exit-channel complex of the gas-phase Co(CH₂CHCH₂)(CO)₃ + Si₂Cl₆ → Co(SiCl₃)(CO)₃ + SiCl₃CH₂CHCH₂ silylation, singlet state; PW6B95-D3(BJ)//ωB97X-D3(BJ) (remark: not checked against measurements); ΔH_298 with respect to the isolated reactants: -93.6 kJ/mol
phenol adsorbed on bare monoclinic ZrO2(-111), molecularly adsorbed at 0.75 per nm²; rev-vdW-DF2//r2SCAN+rVV10 (remark: at best metastable, as a reacted form is lower in r2SCAN+rVV10); adsorption energy (negative if bound): -1.39 eV
clean Al(111), band of the rock of CH3 bonded to Si (mixed with the antisymmetric Si-C stretch of CH3 bonded to Si; the 2nd highest in wavenumber of 3 such; 2 modes per cell) at the reacting site after the step SiMe3(NMe2) → SiMe3* + NMe2*, A_cell = 1.1 nm²; r2SCAN+rVV10 (remark: such values missed their lab check in r2SCAN+rVV10; the product may have lower forms); harmonic frequency ω of the band's lowest-frequency mode: 717 1/cm; harmonic vibrational frequency of the band's highest mode: 730 1/cm
hexagonal lanthanum(III) oxide (No. 164), La-site Sn (Sn_La), μ_tot(q = +1) = 0 μB, μ_tot(q = 0) = 1 μB, q = 0 in a metastable atomic configuration; HISS + one-dimensional multiphonon theory with HSE06 coupling (remark: one charge is never the lowest (negative U); one vibration describes it poorly; from an extrapolated curve; other routes probably dominate; such values missed their lab check badly, and real capture can be far faster); σ_n(T = 300 K) for direct multiphonon capture of an electron at a defect of charge +1: 2.1e-16 cm²